Simulation summary

DFT-LDA gives P42/nmc tetragonal HfO₂, Al on 6.25% of cation sites, compensating O vacancies on 1.56% of O sites (lattice-matched to the polar phase's (111) plane under 0% biaxial strain, own minimum-energy orientation, cation disorder from a single Hf₃₀Al₂O₆₃ SQS) (remark: the same calculation in r2SCAN+rVV10 missed its lab check; the tetragonal cell is distorted, and is tetragonal only on average) a mean static relative permittivity at constant strain of 29.0, a strain-clamped static relative permittivity normal to the film, c axis at about 55° to the normal of 30.0, an ε_min^S (static, smallest principal value) of 21.5, an intermediate principal static κ at fixed strain of 31.5 and a largest principal low-frequency dielectric constant, clamped (fixed strain) of 33.9. HSE06 on r²SCAN+rVV10 cells predicts that the amorphous form of La₂O₃ (remark: a learned potential made the glass) has a calculated band gap including tail states of 4.79 eV. r²SCAN ΔSCF on r²SCAN+rVV10 geometries predicts that an N atom (in AlClH2N; bonded to 2 H and Al; accepting an H bond from N, donating an H bond to N) of the adsorbed product of the step N-AlMeCl* + NH3 → N-AlCl(NH2)* + CH4 (earlier: AlMe2Cl monomer binds at N-H and loses Me as CH4) on β-Si₃N₄(0001) surface with 6.0 NH₂ and 6.0 NH groups per nm² (0.67 nm⁻² coverage) (remark: its lab check passed, but had no case like this; the product may have lower forms) has an E_B(N 1s) (adsorbate-free surface E_vac = 0, calibrated to one experimental line) of 400.97 eV, a N 1s BE shift from the substrate signal of 0.55 eV, an initial-state contribution to the substrate-referenced nitrogen 1s binding-energy shift of -0.32 eV and a N 1s final-state shift vs. the substrate line of 0.87 eV. r²SCAN+rVV10 predicts that a 2-atom W cluster on TiN(111) terminated by a complete F layer at the positions of the next N layer (minimum-energy configuration found, non-reacted with the surface) (remark: this method missed its lab check; rests on an intact structure that is metastable against reacting with the surface; an idealized termination; the flat form isn't level) has an island binding energy per atom with respect to well-separated adatoms (> 0 if bound) of 1.92 eV, an adatom detachment energy (one atom, final state an isolated adatom) of 3.85 eV, a ΔE per atom relative to bulk metal of 6.20 eV and a per-atom atomization energy of the supported cluster, to free atoms and the bare surface of 2.15 eV. ωB97M-V//ωB97X-D3(BJ) predicts that gaseous Al(NH3) (name: amminealuminium) (remark: not checked against measurements; a structure keeps a stray imaginary mode) has a VIE of 4.67 eV, an IP_ad of 4.71 eV and an adiabatic electron affinity (AEA) with the anion as a loose complex of fragments of 0.04 eV. r²SCAN with HSE06 band edges gives Fe on Ti's site in tetragonal PbTiO3 [P4mm] (remark: a further charge may be stable; this method missed its lab check) a most positive stable charge state of 1 e and a minimum stable charge q_min of -2 e. r²SCAN+rVV10 predicts that a single iridium adatom at the B-type step edge, with its triangular microfacet, on copper (111) (remark: this method missed its lab check on barriers; the adatom is metastable, as it's lower once it enters or rearranges the surface) has an upper-terrace surface diffusion activation energy, hop mechanism of 0.082 eV, an E_d for hopping along the lower side of the step edge of 0.537 eV, an E_hop for descent over the step (from the upper edge) of 0.897 eV, an additional step-edge barrier for hopping down, taken as descent saddle energy minus terrace saddle energy of 0.815 eV, an activation energy for step descent via the exchange mechanism, starting at the upper edge of 0.042 eV and an Ehrlich-Schwoebel (ES) barrier, exchange mechanism, as descent saddle minus terrace saddle of -0.041 eV. RPBE predicts that B2 OsAl (remark: not checked against measurements) has a squared free-carrier (Drude) plasma energy of 67.9 eV². DD-RSH-CAM gives a substitutional Ba impurity at the Y site (Ba(Y)) in cubic Y₂O₃ (lattice site of multiplicity 8 and Wyckoff letter a, bonded to 6 O, bond lengths averaging 2.28 Å) (remark: a charge may not be stable; this method missed its lab check on levels) a PL band width W(300 K) for electron capture by the 0 state of 0.70 eV. RPBE + transition-state theory with a kT/h prefactor gives germanium dangling bond with two Ge neighbors and one O neighbor, near the interface between Ge(001) and GeO₂ (0.9 Å into the Ge from interface 1, total charge 0, reaction: Ge-H → bare Ge + H in a nearby bond) (remark: one path at one site in one model; more than one step, with one saddle converged; not checked against measurements) a log10(k_f/s⁻¹) with zero-point energy correction at 125 °C of -6.6, a log10(k_f/s⁻¹) with zero-point energy correction at 400 °C of 1.6, a log10(k_reverse [s⁻¹]) at 125 °C, incl. ZPE of 6.1 and a log10(k_reverse [s⁻¹]) at 400 °C, incl. ZPE of 9.1. rev-vdW-DF2 predicts that dissociation of adsorbed CHNH into HCN* and H* on Al-terminated θ-CuAl₂(001) (remark: not checked against measurements; the surface itself rearranges) has a reaction energy E_rxn, non-interacting separate adsorbates of 0.57 eV. DD-PBE0 on HSE06 geometries gives Cl on C's site in C [Fd-3m] (charge -2, spin 1/2, about Cs symmetry, nucleus: C with 4 C at 1.53 to 1.59 Å, 4.56 Å from the atom with the most spin) a carbon-13 contact hyperfine coupling of 25.3 MHz, an axial component b of the carbon-13 hyperfine tensor (A∥ = a + 2b) of 0.44 MHz and an integrated spin magnetization in the atom's Voronoi volume of 0.011 electrons. HSE predicts that a missing C atom (V(C)) in 4H-SiC (quasi-cubic C site, spin moment 1 μB in charge state -1 and 0 μB in charge state -2) (remark: one charge is never the lowest (negative U); this level is far from its measurements) has a (2-/-) defect level above the top of the valence band of 2.73 eV and a (2-/-) defect level below the bottom of the conduction band of 0.41 eV. r²SCAN+rVV10 gives Ta(110)-supported Sb6 cluster (minimum-energy configuration found, non-reacted with the surface) (remark: this method missed its lab check) an island binding energy per atom with respect to well-separated adatoms (> 0 if bound) of -0.04 eV, an adatom detachment energy (one atom, final state an isolated adatom) of -0.26 eV, a per-atom atomization energy of the supported cluster, to free atoms and the bare surface of 4.69 eV, a splitting energy into 4-atom + 2-atom adsorbed clusters of -0.13 eV and a splitting energy into 3-atom + 3-atom adsorbed clusters of -0.16 eV. LAK on r²SCAN geometries gives a Zn atom (bonded to 4 O; 3.98 Å from the defect) at an O vacancy holding one H (charge +1; as H on metal; the missing O was bonded to 2 Ga and 2 Zn; nearest metals Ga at 1.8 Å, Zn at 2.1 Å, Ga at 2.4 Å, Zn at 2.6 Å and Ga at 3.4 Å) in amorphous gallium zinc oxide with an atomic Ga:Zn ratio of 2:1 (remark: such values missed their lab check; a learned potential made the glass) a ⁶⁷Zn C_Q of -7.4 MHz. HSE06-D3(BJ)//r²SCAN+rVV10 gives the etch step (*Si)(*SiH)2SiH + CF2(g) → (*SiH)2SiH-CF2-*Si (CF2 inserting into the Si-Si back bond) on Si(110), with one H on each top Si atom (1.25 nm² cell) (remark: r2SCAN+rVV10 missed its lab check on barriers) an activation energy E_a with respect to the adsorbed reactant state of 1.51 eV, a barrier height relative to the separated reactants of 1.38 eV, a backward activation energy E_a,b of 2.51 eV and a largest energy rise from any state to a later one on the reaction profile (overall barrier) of 1.51 eV. HSE gives V_O near the nitrided SiO₂/polar-face 4H-SiC interface (depth 2.0 Å in a-SiO₂ from interface 1, Si-face 4H-SiC(0001)/nitrided SiO₂, site bound to 2 Si) (remark: one site in one model) a spin-only total magnetic moment of the supercell, charge state 0 of 0.00 μ_B and a minimum Si–Si distance across the vacancy (q = 0) of 2.43 Å. LAK on r²SCAN geometries gives an O atom (bonded to 1 In, 1 Ga and 1 Zn; 3.00 Å from the defect) at an O vacancy (charge +2; the missing O was bonded to 2 Ga and 2 Zn; nearest metals Zn at 1.8 Å, Zn at 2.5 Å, Ga at 2.5 Å, Ga at 2.6 Å and Zn at 3.5 Å) in InGaZnO₄ in a low-density amorphous state at 5.24 g/cm³ (remark: such values missed their lab check; a learned potential made the glass; includes a lasting rearrangement of the glass) a ¹⁷O NMR quadrupolar coupling parameter C_Q of 2.93 MHz. B2GP-PLYP-D3(BJ)//ωB97X-D3(BJ) gives gaseous Mo(N2) (name: (dinitrogen)molybdenum) a VIE of 6.92 eV. PBEsol ΔSCF on r²SCAN+rVV10 geometries gives a surface W atom (bonded to 10 W, and to O and Mo of the adsorbate; level with the adsorbate-free surface's top heavy atom; one of 3 alike) beside the adsorbed product of the step MoO2Cl* → MoO2* + Cl* (earlier: MoO2Cl2 dissociates at its bond to Cl) on bare W(110) (coverage 0.88 per nm²) (remark: its lab check passed, but had no case like this; the product may have lower forms) a W 4f7/2 core-electron binding energy (CEBE) from E_F on a scale anchored to one measured line of 31.26 eV and a W 4f7/2 BE shift from the substrate signal of -0.13 eV. r²SCAN+rVV10 predicts that one Ar atom in amorphous silicon oxycarbide with 9% C and no H (modelled as Si42C10O64) (at one cell's lowest site, centred 3.45 Å from the nearest atom of the undisturbed glass, closest contact Ar to O 3.45 Å) (remark: not checked against measurements; the glass is a bond-switching model) has an incorporation energy relative to the isolated gas species (negative if bound) of -0.29 eV and a ZPE correction to E_sol of 0.01 eV. HSE06 on r²SCAN+rVV10 geometries predicts that cubic rocksalt (B1) AlN with calcium and hafnium substituting 12.5% and 12.5% of the cations, respectively (zero external stress, random alloy modelled by one Al₃₆Ca₆Hf₆N₄₈ SQS) (remark: not checked against measurements) has a valence band top measured from that of the wurtzite phase, using anion alignment of 0.01 eV and a conduction band minimum relative to that of the wurtzite phase, anion-aligned of -0.12 eV. r²SCAN ΔSCF on HSE06 geometries gives an O atom (bonded to 2 Si at 1.60 to 1.68 Å with an angle of 153°; 2.5 Å from the defect's centre; 0.3 Å into the amorphous SiO2 from the interface) at a regular Si-Si bond with added H (charge -1; 1.2 Å into the Si from the interface) in a stack of SiO₂/Si(001) structure after nitridation (remark: atoms' shifts narrowly missed their lab check; one small model of the interface; atoms move off their sites) an O 1s CLS vs. the same atom with the defect absent of -0.71 eV. rev-vdW-DF2 predicts that the reaction 3 Rh(C2H4)2Cp(g) + 4/3 Si3H8(g) → Rh3Si4(s) + 3 CpH(g) + 6 C2H4(g) + 23/6 H2(g) (remark: this method missed its lab check, putting depositions too far uphill) has an electronic energy change of the reaction, ΔE of -4.92 eV, a thermodynamic driving force as ΔG of reaction at 200 °C, each gas at 1 bar of -10.51 eV, a thermodynamic driving force as ΔG of reaction at 300 °C, each gas at 1 bar of -11.60 eV and a thermodynamic driving force as ΔG of reaction at 400 °C, each gas at 1 bar of -12.68 eV.